crystal  space group  system  theory  remark  result
La8SnSb3Te4  #166  Sb(Te)[0] defect (site 1 of 2), cell size N_atoms = 32  HSE12s  -  near-Fermi-level density of states (DOS, window half-width ≈ 0.4 eV) 0.289 states/eV per atom
ScHfPd4Ga2  #187  O(i)[0] defect, cell size N_atoms = 32  rev-vdW-DF2  -  near-Fermi-level density of states (DOS, window half-width ≈ 0.4 eV) 0.516 states/eV per atom
Ag9Cu  #10  -  HSE06  -  near-Fermi-level density of states (DOS, window half-width ≈ 0.4 eV) 0.221 states/eV per atom
BaAu4Bi  #216  Sr(Ba) defect, 25% Sr doping  PBEsol  -  near-Fermi-level density of states (DOS, window half-width ≈ 0.4 eV) 0.320 states/eV per atom
palladium silicide  #157  As(Pd) defect (4-fold site), 1 out of 18  HSE06  -  near-Fermi-level density of states (DOS, window half-width ≈ 0.4 eV) 0.175 states/eV per atom
SrCuBi  #129  Ba(Sr) defect, 12.5% Ba doping  r2SCAN  -  near-Fermi-level density of states (DOS, window half-width ≈ 0.4 eV) 0.126 states/eV per atom
Sc5Ru4Ga  #123  Cd(Ga) defect, 1 out of 4  r²SCAN+SOC  -  near-Fermi-level density of states (DOS, window half-width ≈ 0.4 eV) 0.647 states/eV per atom
Y2AuCu4Ga3  #115  V(Cu)[0] defect (site 1 of 3), cell size N_atoms = 30  r2SCAN  -  near-Fermi-level density of states (DOS, window half-width ≈ 0.4 eV) 0.516 states/eV per atom
Hf5Zr3C8  #156  V(C)[0] defect (site 8 of 8), cell size N_atoms = 48  r2SCAN  -  near-Fermi-level density of states (DOS, window half-width ≈ 0.4 eV) 0.226 states/eV per atom
Hf3NiSi3  #12  Zn(Ni) defect, 1 out of 6  HSE06  doubtful: the average over energy may be far from the value at the Fermi level itself, and can even change the other way  near-Fermi-level density of states (DOS, window half-width ≈ 0.4 eV) 0.316 states/eV per atom
Hf2VS4Te2  -  freestanding sheet  PBEsol  -  near-Fermi-level density of states (DOS, window half-width ≈ 0.4 eV) 0.437 states/eV per atom; spin polarisation near the Fermi level 58.33 %; largest local spin magnetic moment μ_spin 1.302 μB
SrLa2InN  #10  Pb(In) defect, 1 out of 6  HSE03  -  near-Fermi-level density of states (DOS, window half-width ≈ 0.4 eV) 0.365 states/eV per atom